DFT results

MoO2Cl2 adsorbed on a full inhibitor layer of butanal (bound by butanal + H* → C4H9O*; 3.0 per nm²), less one molecule per cell, on hydroxylated monoclinic ZrO2(-111), with 4.5 bridging OH per nm² (1.33 nm² cell) was studied in r²SCAN+rVV10, where its d(Cl_ads–Zr_surf), shortest equals 2.75 angstrom, its d(O_ads–Zr_surf), shortest equals 2.34 angstrom, its d(Mo_ads–O_surf), shortest equals 1.92 angstrom, its height of the precursor Mo atom above the topmost heavy atom of the undisturbed layer equals -2.0 angstrom and its adsorbate net charge from Bader analysis equals -0.32 e.